HSE06-D3(BJ)//r2SCAN+rVV10 run on α-Al2O3(0001) slab with a fluorinated surface holding 10.2 F per nm², reaction Al(CH3CN)* + 3 F* → Al vacancy + AlF3(CH3CN)(g) at a top Al atom (originally bonded to 3 F and 3 O), 1.37 nm² supercell with the surface rebuilt (remark: not checked against measurements; the surface has many rebuilt forms, and lower ones may exist) finished: E_des(etch product) = 5.21 eV
harmonic transition-state theory on rev-vdW-DF2 run on reaction Mo(CH2CHCH2)Cp(CO)2* → Mo(CH2CCH2)Cp(CO)2* + H* on Mo(111) (remark: this method missed its lab check on barriers; the barrier may be far too high, as the path may not begin at the reactant's lowest pose) finished: log10 of the forward rate constant in s⁻¹ at 200 °C = 5.0, log10 of the forward rate constant in s⁻¹ at 300 °C = 6.5, log10 of the forward rate constant in s⁻¹ at 400 °C = 7.6, log10 of the reverse rate coefficient in s⁻¹ per surface site at 300 °C, for unit coverages of the reacting species = 1.0, log10 of the reactive sticking probability at 300 °C = 0.0
PBEsol ΔSCF on r2SCAN+rVV10 geometries run on F-covered anatase TiO2(101) surface with 5.2 nm⁻² terminal and 5.2 nm⁻² bridging F, O atom (bonded to C, and to Ti of the surface) of intact adsorbed acetylacetone (enol), coverage 0.86 × 10¹⁴ cm⁻² (remark: not checked against measurements; a bond of the surface opens) finished: shift in oxygen 1s binding energy from that of oxygen bonded to carbon in acetylacetone vapor = 1.18 eV
HSE06 on r2SCAN geometries run on a-InGaZnO (In:Ga:Zn = 10:1:1), In atom (bonded to 5 O; 2.72 Å from the defect) at an O vacancy holding two H (charge +2; as one H on metal and a hydroxyl; the missing O was bonded to 2 In and 1 Ga; nearest metals Ga at 1.8 Å, In at 2.0 Å, In at 2.3 Å, In at 3.2 Å and In at 3.5 Å) (remark: such values missed their lab check, which had only other elements; a learned potential made the glass) finished: ¹¹⁵In nuclear quadrupole coupling constant (C_Q) = 249 MHz
r2SCAN ΔSCF on r2SCAN+rVV10 geometries run on bare monoclinic ZrO2(-111), C atom (bonded to H, O and 2 C) of intact adsorbed AlMe2(OiPr), coverage 0.75 per nm² (remark: its lab check passed, but had no case like this) finished: BE(C 1s) relative to E_vac of the surface prior to adsorption (single-line experimental calibration) = 291.57 eV
HSE06+D3(BJ)//r2SCAN+rVV10 run on single Zn adatom on β-Si3N4(10-10) with 4.5 NH2 and 4.5 NH per nm², prior to any reaction with the substrate (remark: the same calculation in r2SCAN+rVV10 missed its lab check) finished: energy released on adsorbing a free atom from vacuum (positive if exothermic) = 0.40 eV
ωB97M-V//ωB97X-D3(BJ) run on the gas-phase dissociative ionization e⁻ + YCp2(SH) → YCp(SH)⁺ + Cp + 2 e⁻ (remark: not checked against measurements) finished: thermodynamic energy threshold E_thr at 0 K = 10.13 eV
HSE06 ΔSCF on r2SCAN geometries run on CaF2 (space group Fm-3m), La on Ca's site next to interstitial H, charge 0, atom: Ca with 8 F at 2.34 to 2.42 Å, 2.7 Å from the defect (remark: such values missed their lab check, which had only other elements) finished: Ca 2p binding energy shift with respect to the pristine bulk = -0.15 eV
DD-r2SCAN run on GaN (gallium(III) nitride), iron–fluorine complex (Fe_Ga–F_i), net spin moment: 4 μB for charge 0, 5 μB for charge -1 (remark: the same atoms are lower as another defect; such values missed their lab check) finished: vertical photoluminescence energy for electron capture at charge 0 = 1.97 eV, vertical absorption energy for exciting an electron from the defect at charge -1 to the conduction band = 3.20 eV, vertical transition energy for radiative hole capture, initial charge state -1 = 0.49 eV, vertical photoionisation energy for hole release from charge state 0 = 1.72 eV
r2SCAN molecular dynamics run on amorphous HfO2 with 6.7 OH per nm², then with OH replaced by Br at 0.8 per nm², recoil ejection of Br from the surface, 1.19 nm² slab at 0 K, outermost Br with 1 bond to substrate Hf, launched at 5.808 eV along the outward normal, single run (remark: a learned potential made the glass) finished: kinetic energy of the bromine atom's motion normal to the surface at 14.8 fs into the trajectory = 5.29 eV, kinetic energy of the bromine atom's motion normal to the surface at 28.3 fs into the trajectory = 4.58 eV, kinetic energy of the bromine atom's motion normal to the surface at 44.8 fs into the trajectory = 3.86 eV, kinetic energy of the bromine atom's motion normal to the surface at 61.3 fs into the trajectory = 3.29 eV, kinetic energy of the bromine atom's motion normal to the surface at 79.3 fs into the trajectory = 2.81 eV
PBEsol on r2SCAN geometries run on substitutional Mg on the Mo site in amorphous Mo2C, mean across local environments, one per site (remark: not checked against measurements; a learned potential made the glass; only 2 sites gave a value; sites were chosen for an easy hop of the host's atom) finished: defect-pair binding energy with a neighbouring V_Mo (positive: attractive, negative: repulsive) = 0.55 eV, migration barrier into a neighboring Mo vacancy = 0.21 eV, Q − Q_self for the vacancy hop, with Mo as the self-diffusing atom (barrier difference less binding) = -1.48 eV
optB88-vdW on rev-vdW-DF2 geometries run on clean AlN(10-10) surface, ordered monolayer of the thiol C6H5F9S (R-SH → RS* + H*, R = 1H,1H,2H,2H-perfluorohexyl, H* on a surface anion), 2.16 × 10¹⁴ molecules/cm², 1 per cell (remark: not checked against measurements) finished: reaction energy per molecule relative to the uncoated surface and gas-phase molecules (negative = favorable) = -3.84 eV
G0W0@ωB97X-D3(BJ)//ωB97X-D3(BJ) run on gaseous GeMe2Cl2, name: dichlorodimethylgermane (remark: not checked against measurements) finished: binding energy of occupied level 9 counted down from the HOMO, degenerate levels counted once = 23.0 eV, binding energy of occupied level 10 counted down from the HOMO, degenerate levels counted once = 23.4 eV, binding energy of occupied level 11 counted down from the HOMO, degenerate levels counted once = 24.5 eV, binding energy of occupied level 12 counted down from the HOMO, degenerate levels counted once = 25.2 eV
harmonic transition-state theory on optB88-vdW//rev-vdW-DF2 run on reaction HCl* → Cl* + H* on Al/Cu-terminated θ-CuAl2(101) (remark: the same calculation in rev-vdW-DF2 missed its lab check on barriers) finished: log10 of the forward rate constant in s⁻¹ at 200 °C = 11.5, log10 of the forward rate constant in s⁻¹ at 300 °C = 11.6, log10 of the forward rate constant in s⁻¹ at 400 °C = 11.6, log10 of the reverse rate coefficient in s⁻¹ per surface site at 300 °C, for unit coverages of the reacting species = -0.9, log10 of the reactive sticking probability at 300 °C = -0.3
LAK on r2SCAN geometries run on amorphous oxide of In and Zn in the atomic ratio 1:2, O atom (bonded to 2 In and 2 Zn at 1.93 to 2.30 Å) (the lower in coupling of 2 such), sample 4, generated by quenching, no defect introduced (remark: such values missed their lab check; a learned potential made the glass) finished: ¹⁷O quadrupolar coupling constant C_Q = 2.03 MHz
DD-r2SCAN run on diamond-cubic Ge (space group Fd-3m), As on Ge's site next to C on Ge's site, net spin 0 μB at charge +1 and 1 μB at charge 0 (remark: the pair isn't bound at some charges) finished: ΔQ (+1/0) = 5.46 amu^½ Å, largest atomic displacement between the +1 and 0 charge states = 0.60 angstrom